Within DFT-HSE06, an interstitial F atom (F$_{\mathrm{i}}$) in hexagonal GeO$_2$ (remark: a lower state may be missing; the guest may have taken a host atom's site; the host's gap may be too narrow; this method missed its lab check) is found to have a (+/2+) level relative to the valence band maximum of 1.58 eV and a (+/2+) level's depth below the conduction band minimum of 4.27 eV. An O atom (neighbours Ga at 1.83 Å (which has 3 O), Zn at 2.00 Å (4 O), Zn at 2.07 Å (4 O), Ga at 2.13 Å (5 O); 2.98 Å from the defect) at an O vacancy (charge +1; the missing O was bonded to 2 Ga and 1 Zn; nearest metals Ga at 1.7 Å, Ga at 1.7 Å, Zn at 2.2 Å, Zn at 2.7 Å and Zn at 3.6 Å) in gallium zinc oxide (amorphous, 1 Ga per 2 Zn) was studied in DFT-r2SCAN (remark: not checked against measurements; a learned potential made the glass; this form is never the stable one in HSE06), where its one-third of the trace of the ¹⁷O hyperfine tensor equals -27.8 MHz, its ¹⁷O hyperfine coupling A$_{xx}$ (smallest-magnitude principal value) equals -13.2 MHz, its ¹⁷O hyperfine coupling A$_{yy}$ (intermediate-magnitude principal value) equals -13.6 MHz and its principal ¹⁷O hyperfine coupling constant of largest magnitude equals -56.7 MHz. Within transition-state theory on PBE0-D3(BJ) with Lindemann falloff, the gas-phase reaction Al(dmap)I2 → Al(CH3N(CH2)CH3)I2 + CH3CHO (dmap: 1-dimethylamino-2-propoxide) (remark: the same calculation in ωB97M-V missed its lab check on main-group rates; the saddle lies below the separated products) is found to have a log10(k/s⁻¹) at 300 °C and 100 Pa N$_2$ of -9.5. Within HSE06 ΔSCF, an O atom (bonded to 2 Si at 1.61 to 1.68 Å with an angle of 132°; 1.6 Å from the defect's centre; 0.1 Å into the Si from the Si/SiO2 interface at the channel's lower face) at a Si dangling bond (backed by two Si and one O) (charge +1; 0.9 Å into the Si from the Si/SiO2 interface at the channel's lower face) in a stack of HfO$_2$/SiO$_2$ doped with La on (001)-oriented Si (remark: atoms' shifts narrowly missed their lab check; one small model of the interface; includes this model's interface dipole) is found to have an O 1s core-electron binding energy (CEBE) minus its mean inside the amorphous SiO$_2$ on the channel's top face without the defect of -0.46 eV. Within DFT-HSE06, scandium-doped ZrO$_2$ in the polar Pca2_1 phase, Sc on 6.25% of cation sites with compensating V_O on 1.56% of O sites (cell and ions relaxed to zero stress, single Zr$_{30}$Sc$_2$O$_{63}$ SQS cell) is found to have a mean static k value at fixed strain of 24.6, an ε$_{11}$^S (static, a = long axis) of 20.7, a constant-strain static dielectric constant, b-axis component of 25.9 and a static k value along the polar c axis at fixed strain of 27.1. An O atom (bonded to 1 Ga and 2 Zn; 3.69 Å from the defect) at interstitial H (charge -1; as a hydroxyl; nearest metals Zn at 2.4 Å, Zn at 2.4 Å, Ga at 2.5 Å, Zn at 2.6 Å and Ga at 2.8 Å) in amorphous In-Ga-Zn-O (In:Ga:Zn = 4:2:3) was studied in DFT-r2SCAN (remark: such values missed their lab check; a learned potential made the glass; it may ionize in a larger cell; metals trap two of the electrons, and in HSE06 such forms are almost never as stable as charge +1), where its ¹⁷O C_Q equals 3.96 MHz and its quadrupolar asymmetry parameter η$_Q$ equals 0.34. A surface Ru atom (bonded to 9 Ru, and to Cl of the adsorbate; level with the adsorbate-free surface's top heavy atom; one of 3 alike) beside reacted HfCp2Cl2 (split into C10H10ClHf (on Ru) and Cl (on Ru)) on bare Ru(0001) (coverage 0.99 per nm²) was studied in r²SCAN+rVV10 (remark: other products may be lower), where its smallest bond length d(Ru–Ru) equals 2.56 Å, its max. Ru-Ru bond distance equals 2.75 Å and its d(Ru–Cl_ads) equals 2.50 Å. Within DD-PBE0 on HSE06 geometries, an aluminum–oxygen divacancy (V$_{\mathrm{Al}}$–V$_{\mathrm{O}}$) in theta-Al$_2$O$_3$ (charge 0, spin 1/2, on the Al site with 4 O at a mean 1.77 Å and the O site with 3 Al at a mean 1.83 Å, about Cs symmetry, nucleus: O with 4 Al at 1.81 to 2.03 Å, 2.61 Å from the atom with the most spin, mean of 2 alike) is found to have an a$_{iso}$(¹⁷O) of -7.94 MHz, an anisotropic ¹⁷O hyperfine coupling constant b (A∥ = a + 2b) of -5.03 MHz, a nuclear quadrupole coupling constant of ¹⁷O of -1.00 MHz and a spin density integrated over the atom's Voronoi cell of 0.026 electrons. Within optB88-vdW//r²SCAN+rVV10, bis(ethylcyclopentadienyl)ruthenium adsorbed on a full inhibitor layer of acetic acid (bound by AcOH → C2H3O2* + ½ H2; 6.7 per nm²) on clean Cu(111) surface (1.48 nm² supercell) (remark: not checked against measurements) is found to have a molecular E$_{ads}$, negative for exothermic adsorption of -0.66 eV. Within DFT-r2SCAN, an oxygen divacancy (V$_{\mathrm{O}}$–V$_{\mathrm{O}}$) in zircon (ZrSiO$_4$) (ground-state configuration in each charge state) (remark: not checked against measurements) is found to have a trace of the relaxation volume tensor for q = +1, E$_F$ at the VBM of -2.7 Å3 and a charge-state +1 relaxation volume, Fermi level pinned to the conduction band edge of 1.8 Å3. The removal of one surface atom as W(g) on Cl/W(110) with 3.5 Cl atoms nm⁻² adsorbed on the originally clean surface (0.85 nm² surface cell) was studied in r²SCAN+rVV10 (remark: not checked against measurements; an upper bound), where its energy of removal at the most favourable site found, using surface ligands where any are needed equals 9.43 eV. Within DFT-r2SCAN, Zr substituting for Si (Zr$_{\mathrm{Si}}$) in β-Si$_3$N$_4$ [P6$_3$/m] (total magnetic moment 1 μB for q = -1 and 0 μB for q = -2) (remark: such values missed their lab check) is found to have a Franck–Condon energy E$_{FC}$ in final charge state -1, from the ground-state geometry of initial charge state -2 of 1.47 eV, a Huang–Rhys factor for lattice relaxation after the charge-state change -2 → -1, evaluated in charge state -1 of 30, an effective phonon frequency ħΩ for charge state -1 in the -1/-2 configuration coordinate diagram of 45 meV, a Franck–Condon energy E$_{FC}$ in final charge state -2, from the ground-state geometry of initial charge state -1 of 1.02 eV, a Huang–Rhys factor for lattice relaxation after the charge-state change -1 → -2, evaluated in charge state -2 of 19 and an effective phonon frequency ħΩ for charge state -2 in the -1/-2 configuration coordinate diagram of 46 meV. Within DFT-HSE06, an interstitial As atom (As$_{\mathrm{i}}$) in baddeleyite-type HfO$_2$ (lowest-energy structure on the migration pathway) (remark: not checked against measurements) is found to have a lowest principal value of the force dipole tensor at defect charge q = -1, Fermi level at the top of the valence band (positive when it dilates the crystal) of 7.1 eV, an intermediate principal value of the elastic dipole tensor (positive = expansive) for charge state -1, Fermi level at the VBM of 17.4 eV and a maximum eigenvalue of the elastic dipole tensor P$_{ij}$ for q = -1 and E$_F$ = E$_{VBM}$ (positive = expansive) of 29.6 eV. perovskite-structured SrHfO$_3$ (single-domain Pnma film, (001) epitaxy, isotropic in-plane strain +3%, pseudocubic b ≥ a, lattice vectors held fixed, 0 K) was studied in DFT (LDA) (remark: not checked against measurements), where its large-signal ε$_r$ (E ⊥ film plane, ±1 MV/cm) equals 25.5, its P(1 MV/cm) − P(0) along the film normal equals 2.17 μC/cm2 and its stored energy density at an out-of-plane field of 1 MV/cm equals 1.08 J/cm³. Within B2GP-PLYP-D3(BJ)//ωB97X-D3(BJ), gaseous Mo(iPrCp)⁺ (triplet, rearranged, cation of: (isopropylcyclopentadienyl)molybdenum) (remark: the singlet is spin-contaminated, so the true gap is probably about twice this) is found to have a singlet–triplet electronic energy gap (E$_S$ − E$_T$) of 0.35 eV. Within DFT-HSE06, As substituting for Si at the Σ13 (510)[001] symmetric tilt grain boundary in diamond-cubic Si (charge state q = +1, one solute per 1.51 nm² of boundary) (remark: not checked against measurements; no finite-size charge correction) is found to have a segregation energy at the most stable site, relative to a substitutional site in bulk Si (negative = favorable segregation) of -0.18 eV. Within r²SCAN on r²SCAN+rVV10 geometries, the reaction Si-O + H2O → Si-OH + H-O of one molecule with one Si-O bond in amorphous Al2SiO5 (at one 1.66 Å bond picked as typical, with the attacked Si bonded to 4 O, and the leaving O to 1 Si and 2 Al at angles of 106° and 116° to the bond) (remark: barely checked against measurements; a learned potential made the glass; other bonds change too; probably about 0.2 eV too low, to judge by coupled cluster on molecules; the search is unsure in glasses with a metal; the highest of 2 saddles; includes the molecule's move from another atom, where it may react more easily; the attacked bond doesn't fully break; a higher saddle may lie on the way) is found to have an activation energy relative to the molecule's lowest-energy state next to the bond of 2.18 eV. gaseous Mo(MeCp)(CO)(NO)⁺ (doublet, cation of: carbonyl(methylcyclopentadienyl)(nitrosyl)molybdenum) was studied in ωB97X-D3(BJ), where its zero point energy (ZPE) equals 3.593 eV. Substitutional Cu (Cu$_{\mathrm{C}}$) in cubic diamond (C) (q = -1, 2 unpaired spins) was studied in DFT-HSE06 (remark: rough, as its spin state depends on the k-points), where its Cu self-force constant along the softest principal axis equals 28.9 eV/Å², its intermediate principal on-site spring constant k$_{mid}$ of copper equals 29.9 eV/Å² and its maximum principal value of the onsite force-constant tensor Φ$_{ii}$ of the copper atom equals 42.8 eV/Å². Within HSE06 on r²SCAN geometries, an In atom (bonded to 6 O at 2.05 to 2.49 Å) in amorphous In-Ga-Zn oxide (In:Ga:Zn = 2:1:1) (defect-free, quenched sample 2) (remark: such values missed their lab check, which had only other elements; a learned potential made the glass) is found to have a ¹¹⁵In quadrupolar coupling constant C_Q of -119 MHz. Within ωB97X-D3(BJ), gaseous WF5(OSiMe3)⁺ (doublet, cation of: pentafluoro(trimethylsiloxo)tungsten) is found to have a Hirshfeld charge of the tungsten atom of 1.02 e, a least positive Hirshfeld partial charge among the fluorine atoms of -0.17 e, a maximum Hirshfeld partial charge among the F atoms of -0.12 e, a Hirshfeld charge on the trimethylsiloxo ligand of 0.72 e, a Hirshfeld spin population on the W atom of 0.01 and a Hirshfeld spin population on each F atom of 0.00. Within r²SCAN + Boltzmann transport with a constant mean free path, Nb$_4$BaO$_6$ [P4/mmm] (r2SCAN-relaxed structure) (remark: this method missed its lab check; the bands' parts of the mean Hall coefficient nearly cancel, so unequal scattering could change even its sign) is found to have an ordinary Hall coefficient R$_0$ at 295 K in a weak field parallel to a (negative for electron-like carriers) of -1.19 ×10⁻¹⁰ m³/C, a normal Hall coefficient at 295 K in a weak magnetic field parallel to c (negative for n-type conduction) of -0.118 ×10⁻¹⁰ m³/C and a direction-averaged initial slope dρ_H/dB of the ordinary Hall resistivity at 295 K (negative if electron-like) of -0.835 ×10⁻¹⁰ m³/C. tetragonal (P42/nmc) ZrO2 with Sr on 3.12% of the cation sites and compensating vacancies on 1.56% of the O sites (clamped to the polar phase's (111) plane at -3% biaxial strain, in its own lowest orientation, one quasi-random Zr31SrO63 cell) was studied in r²SCAN+rVV10 (remark: the tetragonal cell is distorted, and is tetragonal only on average), where its mean atomic charge of Sr from Bader analysis equals 1.59 e, its mean atomic charge of Zr from Bader analysis equals 2.68 e and its mean atomic charge of O from Bader analysis equals -1.34 e. Within LAK on r²SCAN geometries, an H atom (of a hydroxyl; nearest O at 0.993 and 1.65 Å; its O has Ga at 1.88 Å (which has 4 O), In at 2.36 Å (5 O)) at an O vacancy holding two H (charge +2; as one H on metal and a hydroxyl; the missing O was bonded to 3 In and 1 Ga; nearest metals Ga at 1.7 Å, In at 2.3 Å, In at 2.6 Å, In at 2.9 Å and In at 3.3 Å) in amorphous In-Ga-Zn-O (In:Ga:Zn = 3:1:1) (remark: such values missed their lab check, which had only other elements; a learned potential made the glass) is found to have a ²H QCC (C_Q) of 0.202 MHz and a quadrupolar asymmetry parameter η$_Q$ of 0.11. An Al self-interstitial (Al$_{\mathrm{i}}$) in TaAl$_3$ [I4/mmm] (Strukturbericht D0_22) was studied in RPBE + transition-state theory with r²SCAN vibrations (remark: the same calculation in r2SCAN missed its lab check on diffusion in compounds), where its base-10 logarithm of the point-defect diffusivity (cm²/s) at 300 °C for migration within the basal plane equals -11.0. Within HSE06 on r²SCAN geometries, an O atom (neighbours Ga at 1.84 Å (which has 3 O), Ga at 1.92 Å (4 O), In at 2.26 Å (6 O); 2.2 Å from the defect) at an O vacancy (charge +1; the missing O was bonded to 1 In and 2 Ga; nearest metals Ga at 1.7 Å, In at 2.1 Å, Ga at 2.1 Å, Ga at 3.2 Å and In at 3.2 Å) in amorphous In-Ga oxide (In:Ga = 3:1) (remark: a learned potential made the glass; this form is never the stable one in HSE06) is found to have a N$_s$↑ − N$_s$↓ in the atom's PAW sphere of 0.006 electrons and a p-orbital spin population in the atom's PAW sphere of 0.060 electrons. Within LC-ωPBE-D3(BJ)/SMD//B3LYP-D4, the breaking of the Si-O bond in a cluster model of SiGe oxide, SiF$_3$-OGe(OH)$_3$, on reaction with HF in the aqueous phase (3 additional explicit H₂O, etchant at 1 mol L⁻¹, alternative pathway (associative) rather than the lowest found) (remark: this method missed its lab check; the vibrations don't confirm a saddle) is found to have a Δ‡G at 25 °C (greatest increase from the reactants or any preceding local minimum) of 35.0 kJ mol⁻¹. Within PBEsol (partly with r²SCAN force constants) + T-matrix and Boltzmann transport, Ag substituting for Si (Ag$_{\mathrm{Si}}$) in beta-SiC (neutral charge state, spin moment 3 μ$_B$, defect density 1×10²⁰ cm⁻³, within the RTA at 300 K) (remark: the same calculation in r2SCAN missed its lab check; leaves out scattering by the defect's spin or reorientation; may not be converged in the phonon mesh; from a small supercell, whose images affect the defect strongly) is found to have a frequency up to which the spectral thermal conductivity integrates to 50% of κ$_{lat}$ of 3.2 THz and a phonon MFP Λ at κ$_{cum}$/κ$_L$ = 50% of 230 nm. Within LAK on r²SCAN geometries, a Zn atom (bonded to 4 O; 2.79 Å from the defect) at interstitial H (charge +1; as a hydroxyl; nearest metals Ga at 2.4 Å, Ga at 2.4 Å, Zn at 2.4 Å, Ga at 2.7 Å and Zn at 2.8 Å) in amorphous In-Ga-Zn oxide (In:Ga:Zn = 1:2:1) (remark: such values missed their lab check; a learned potential made the glass) is found to have a ⁶⁷Zn quadrupolar coupling constant C_Q of -14.7 MHz. Within DFT-r2SCAN, silicon-doped InP (F-43m) with a dopant concentration of 7.3×10²⁰ atoms/cm³ (3.7% of the indium replaced) (periodic dopant array, charge state q = 0, cell fixed to the undoped r2SCAN+rVV10 lattice, no SOC) (remark: the same calculation in HSE06 missed its lab check; the sampled k-points may miss some valleys) is found to have an absorption-edge upshift ΔE (undoped host + jellium, same electron concentration n) of 1.021 eV, an optical mass m$_{opt}$ with the donors replaced by host atoms and jellium at the same free-electron count of 0.276 m_0 and a Drude plasma frequency of the pristine host with the same electron concentration and a uniform compensating background of 1.91 eV. Si-Cl bond cleavage in SiH(SiH$_3$)$_2$-Cl (cluster model of halogen-etched Si) by aqueous OH⁻ (3 additional explicit water molecules, 1 M etchant, direct pathway without adduct formation) was studied in ωB97M-V/C-PCM//B3LYP-D4 (remark: this method missed its lab check; the change with temperature is unreliable; rough, as its top isn't a saddle), where its log10(k$_{Eyring}$/s⁻¹) per bond at 80 °C with 1 mol/L etchant equals 5.6. O-site F in amorphous Ga-Zn mixed oxide ([Ga]:[Zn] = 1:1) (O site, original bond lengths 1.89 Å (Ga) and 1.94, 1.97, 2.05 Å (Zn), Fermi energy at the CBM, relative to ½F$_2$ and ½O$_2$) was studied in DD-PBE0 (remark: a learned potential made the glass; not checked against measurements; one site in one model; includes a lasting rearrangement of the glass), where its E^f (q = +1) equals 0.70 eV and its E^f (q = -1) equals -0.56 eV.